Compound; Symmetry; Theory; Remark; Formation energy from the elements [eV atom⁻¹]
Mg2AsBiO6; R3; HSE06 hybrid DFT; -; -1.84
tetragonal cadmium manganese silicide (CdMnSi); P4/nmm, No. 129; MACE-MPA-0 (machine-learned potential); -; -0.01
SrCdO2; P4/mmm; rSCAN; doubtful: it includes the strain energy of another functional's geometry; -2.09
trigonal Ga6P2AsSb3; P3m1, No. 156; GGA-PBEsol; -; -0.17
hexagonal thallium iridium sulfide (TlIrS2); P6_3/mmc, No. 194; HSE06 hybrid DFT; -; -0.47
cubic Nb6NiPt intermetallic; Pm-3, No. 200; GGA-PBEsol; -; -0.25
orthorhombic MnPt7 intermetallic; Cmmm, No. 65; PET-OMat-S (machine-learned potential); -; -0.19
K2NaHfOF5; I4mm; SevenNet-l3i5 (machine-learned potential); -; -3.19